Calculations on RuCp2 adsorbed on bare rutile SnO2(110) (coverage 0.78 per nm², intact) with r²SCAN+rVV10 yield a shortest bond from adsorbate C to surface Sn of 2.61 Å, a largest change in C-C bond length on adsorption of 0.026 Å and a largest change in Ru-C bond length on adsorption of -0.023 Å.